Computed values

LAK on r2SCAN geometries predicts that an O atom (bonded to 3 In; to 4 In without the defect; 3.33 Å from the defect) at an O vacancy holding one H (charge -1; as H on metal; the missing O was bonded to 3 In; nearest metals In at 2.1 Å, In at 2.2 Å, In at 2.3 Å, In at 2.6 Å and In at 3.6 Å) in a-In–Ga–Zn–O with cation ratio In:Ga:Zn = 10:1:1 (remark: such values missed their lab check; a learned potential made the glass; it may ionize in a larger cell; metals trap two of the electrons, and in HSE06 such forms are almost never as stable as charge +1) has a nuclear quadrupole coupling constant C_Q of ¹⁷O of 3.21 MHz. HSE06 on r2SCAN geometries predicts that an O atom (bonded to 1 Ga and 3 Zn at 1.85 to 2.13 Å) in a-InGaZnO4 (pristine, quenched model 6) (remark: such values missed their lab check; a learned potential made the glass) has a nuclear quadrupole coupling constant C_Q of ¹⁷O of -2.84 MHz. HSE06 on r2SCAN geometries gives an O atom (bonded to 1 In and 2 Ga; 2.25 Å from the defect) at interstitial H (charge -1; as H on metal; nearest metals Ga at 1.7 Å, Ga at 2.2 Å, In at 2.3 Å, In at 2.9 Å and Ga at 3.1 Å) in indium gallium oxide (amorphous, 1 In per 1 Ga) (remark: such values missed their lab check; a learned potential made the glass; usually not the lowest form at this charge; includes a lasting rearrangement of the glass) a nuclear quadrupole coupling constant C_Q of ¹⁷O of 6.00 MHz. HSE06 on r2SCAN geometries gives an O atom (neighbours Zn at 1.93 Å (which has 4 O), Zn at 1.95 Å (3 O), In at 2.01 Å (5 O); 2.89 Å from the defect) at an O vacancy holding one H (charge +1; as H on metal; the missing O was bonded to 4 Zn; nearest metals Zn at 1.8 Å, Zn at 1.8 Å, Zn at 2.4 Å, Zn at 2.9 Å and Zn at 3.1 Å) in indium zinc oxide (amorphous, 1 In per 5 Zn) (remark: such values missed their lab check; a learned potential made the glass; the sign means little, as η is near 1) a nuclear quadrupole coupling constant C_Q of ¹⁷O of 4.33 MHz and a quadrupole asymmetry parameter η of 0.92. HSE06 on r2SCAN geometries gives an O atom (bonded to 2 In and 1 Ga; 3.60 Å from the defect) at an O vacancy holding one H (charge -1; as H on metal; the missing O was bonded to 2 In and 1 Ga; nearest metals Ga at 1.5 Å, In at 1.7 Å, In at 2.3 Å, Ga at 3.8 Å and In at 3.9 Å) in a-In–Ga–Zn–O with cation ratio In:Ga:Zn = 2:1:1 (remark: such values missed their lab check; a learned potential made the glass; metals trap two of the electrons, and in HSE06 such forms are almost never as stable as charge +1) a nuclear quadrupole coupling constant C_Q of ¹⁷O of 3.94 MHz. LAK on r2SCAN geometries predicts that an O atom (bonded to 3 In; 2.83 Å from the defect) at interstitial H (charge -1; as a hydroxyl; nearest metals In at 2.6 Å, Zn at 2.7 Å, In at 2.7 Å, In at 2.7 Å and In at 2.8 Å) in a-In–Ga–Zn–O with cation ratio In:Ga:Zn = 2:1:2 (remark: such values missed their lab check; a learned potential made the glass; it may ionize in a larger cell; metals trap two of the electrons, and in HSE06 such forms are almost never as stable as charge +1; includes a lasting rearrangement of the glass) has a nuclear quadrupole coupling constant C_Q of ¹⁷O of 4.09 MHz. LAK on r2SCAN geometries predicts that an O atom (bonded to 1 In, 1 Ga and 2 Zn at 1.81 to 2.49 Å) in a-In–Ga–Zn–O with cation ratio In:Ga:Zn = 1:3:6 (pristine, quenched model 4) (remark: such values missed their lab check; a learned potential made the glass) has a nuclear quadrupole coupling constant C_Q of ¹⁷O of -2.06 MHz. LAK on r2SCAN geometries gives an O atom (bonded to 1 In, 2 Ga and 1 Zn; 3.42 Å from the defect) at interstitial H (charge +1; as a hydroxyl; nearest metals Ga at 2.2 Å, Ga at 2.5 Å, Ga at 2.7 Å, In at 2.8 Å and Ga at 3.3 Å) in amorphous In-Ga-Zn oxide (In:Ga:Zn = 2:2:1) (remark: such values missed their lab check; a learned potential made the glass) a nuclear quadrupole coupling constant C_Q of ¹⁷O of 4.58 MHz. HSE06 on r2SCAN geometries gives an O atom (bonded to 3 In and 1 Zn; to 2 In and 1 Zn without the defect; 2.98 Å from the defect) at interstitial H (charge -1; as a hydroxyl; nearest metals In at 2.7 Å, In at 2.7 Å, In at 2.9 Å, In at 3.1 Å and Zn at 3.1 Å) in indium zinc oxide (amorphous, 1 In per 1 Zn) (remark: such values missed their lab check; a learned potential made the glass; it may ionize in a larger cell; metals trap two of the electrons, and in HSE06 such forms are almost never as stable as charge +1; includes a lasting rearrangement of the glass) a nuclear quadrupole coupling constant C_Q of ¹⁷O of 3.87 MHz. LAK on r2SCAN geometries predicts that an O atom (bonded to 4 In; 2.92 Å from the defect) at an O vacancy (charge 0; the missing O was bonded to 3 In; nearest metals In at 1.4 Å, In at 2.1 Å, In at 2.4 Å, In at 3.3 Å and In at 3.3 Å) in indium zinc oxide (amorphous, 2 In per 1 Zn) (remark: such values missed their lab check; a learned potential made the glass) has a nuclear quadrupole coupling constant C_Q of ¹⁷O of 1.93 MHz. LAK on r2SCAN geometries gives an O atom (neighbours Zn at 1.95 Å (which has 4 O), Zn at 2.03 Å (4 O), Zn at 2.10 Å (4 O), In at 2.12 Å (4 O); 2.12 Å from the defect) at an O vacancy (charge +2; the missing O was bonded to 2 In and 2 Zn; nearest metals Zn at 2.0 Å, Zn at 2.4 Å, In at 2.4 Å, In at 2.7 Å and Zn at 3.0 Å) in a-In–Ga–Zn–O with cation ratio In:Ga:Zn = 5:1:6 (remark: such values missed their lab check; a learned potential made the glass) a nuclear quadrupole coupling constant C_Q of ¹⁷O of -1.31 MHz and a quadrupole asymmetry parameter η of 0.09. DFT-r2SCAN gives an O atom (bonded to 4 Zn; 2.90 Å from the defect) at an O vacancy holding one H (charge +1; as H on metal; the missing O was bonded to 1 In, 1 Ga and 2 Zn; nearest metals Zn at 2.0 Å, Zn at 2.0 Å, In at 2.2 Å, Ga at 2.5 Å and Zn at 3.4 Å) in a-In–Ga–Zn–O with cation ratio In:Ga:Zn = 1:1:2 (remark: such values missed their lab check; a learned potential made the glass) a nuclear quadrupole coupling constant C_Q of ¹⁷O of 2.96 MHz and a quadrupole asymmetry parameter η of 0.56. LAK on r2SCAN geometries gives an O atom (bonded to 2 Ga and 1 Zn; 2.43 Å from the defect) at an O vacancy (charge +2; the missing O was bonded to 3 Ga; nearest metals Ga at 2.0 Å, Ga at 2.2 Å, Ga at 2.4 Å, Zn at 3.1 Å and Ga at 3.1 Å) in gallium zinc oxide (amorphous, 2 Ga per 1 Zn) (remark: such values missed their lab check; a learned potential made the glass; the sign means little, as η is near 1) a nuclear quadrupole coupling constant C_Q of ¹⁷O of -5.46 MHz. HSE06 on r2SCAN geometries predicts that an O atom (bonded to 3 In; 1.78 Å from the defect) at interstitial H (charge -1; as a hydroxyl; nearest metals In at 2.9 Å, In at 2.9 Å, In at 2.9 Å, In at 3.0 Å and In at 3.0 Å) in a-In2O3 (remark: such values missed their lab check; a learned potential made the glass; it may ionize in a larger cell; metals trap two of the electrons, and in HSE06 such forms are almost never as stable as charge +1; includes a lasting rearrangement of the glass) has a nuclear quadrupole coupling constant C_Q of ¹⁷O of 2.91 MHz. LAK on r2SCAN geometries gives an O atom (bonded to 1 In and 3 Zn; 3.77 Å from the defect) at an O vacancy holding one H (charge -1; as H on metal; the missing O was bonded to 1 In and 3 Zn; nearest metals Zn at 1.5 Å, Zn at 1.8 Å, In at 2.0 Å, Zn at 2.5 Å and Zn at 3.1 Å) in indium zinc oxide (amorphous, 1 In per 3 Zn) (remark: such values missed their lab check; a learned potential made the glass; it may ionize in a larger cell; metals trap two of the electrons, and in HSE06 such forms are almost never as stable as charge +1) a nuclear quadrupole coupling constant C_Q of ¹⁷O of 4.99 MHz. LAK on r2SCAN geometries predicts that an O atom (bonded to 2 In and 2 Zn; 3.32 Å from the defect) at an O vacancy (charge +2; the missing O was bonded to 4 In; nearest metals In at 2.3 Å, In at 2.4 Å, In at 2.5 Å, In at 2.6 Å and In at 3.6 Å) in a-In–Ga–Zn–O with cation ratio In:Ga:Zn = 3:1:1 (remark: such values missed their lab check; a learned potential made the glass) has a nuclear quadrupole coupling constant C_Q of ¹⁷O of -3.29 MHz. DFT-r2SCAN predicts that an O atom (bonded to 1 Ga and 3 Zn; 3.84 Å from the defect) at interstitial H (charge -1; as a hydroxyl; nearest metals Zn at 2.4 Å, Zn at 2.4 Å, Zn at 2.4 Å, Ga at 2.9 Å and Zn at 2.9 Å) in amorphous Ga-Zn oxide (Ga:Zn = 1:5) (remark: such values missed their lab check; a learned potential made the glass; metals trap two of the electrons, and in HSE06 such forms are almost never as stable as charge +1; the sign means little, as η is near 1) has a nuclear quadrupole coupling constant C_Q of ¹⁷O of -1.79 MHz and a quadrupole asymmetry parameter η of 0.91. DFT-r2SCAN predicts that an O atom (bonded to 3 In and 1 Zn; 3.19 Å from the defect) at an O vacancy holding one H (charge +1; as H on metal; the missing O was bonded to 3 In and 1 Zn; nearest metals Zn at 1.6 Å, In at 2.1 Å, In at 2.6 Å, Zn at 3.0 Å and In at 3.0 Å) in amorphous In-Ga-Zn oxide (In:Ga:Zn = 5:1:3) (remark: such values missed their lab check; a learned potential made the glass) has a nuclear quadrupole coupling constant C_Q of ¹⁷O of 1.83 MHz and a quadrupole asymmetry parameter η of 0.67. LAK on r2SCAN geometries predicts that an O atom (bonded to 4 Zn; 3.12 Å from the defect) at an O vacancy holding one H (charge -1; as H on metal; the missing O was bonded to 1 Ga and 3 Zn; nearest metals Ga at 1.7 Å, Zn at 2.0 Å, Zn at 2.5 Å, Zn at 2.6 Å and Zn at 3.3 Å) in a-In–Ga–Zn–O with cation ratio In:Ga:Zn = 1:1:4 (remark: such values missed their lab check; a learned potential made the glass; it may ionize in a larger cell; metals trap two of the electrons, and in HSE06 such forms are almost never as stable as charge +1; includes a lasting rearrangement of the glass) has a nuclear quadrupole coupling constant C_Q of ¹⁷O of -2.63 MHz. HSE06 on r2SCAN geometries gives an O atom (bonded to 1 Ga and 3 Zn; 3.24 Å from the defect) at an O vacancy holding one H (charge +1; as H on metal; the missing O was bonded to 2 Ga and 1 Zn; nearest metals Ga at 1.7 Å, Zn at 2.9 Å, Ga at 3.0 Å, Zn at 3.4 Å and Zn at 3.4 Å) in gallium zinc oxide (amorphous, 1 Ga per 2 Zn) (remark: such values missed their lab check; a learned potential made the glass) a nuclear quadrupole coupling constant C_Q of ¹⁷O of 3.37 MHz. HSE06 on r2SCAN geometries gives an O atom (bonded to 1 In and 3 Zn; 3.29 Å from the defect) at interstitial H (charge +1; as a hydroxyl; nearest metals Zn at 2.3 Å, Zn at 2.4 Å, In at 2.4 Å, Zn at 2.4 Å and In at 2.8 Å) in amorphous In-Zn oxide (In:Zn = 1:2) (remark: such values missed their lab check; a learned potential made the glass) a nuclear quadrupole coupling constant C_Q of ¹⁷O of 3.40 MHz.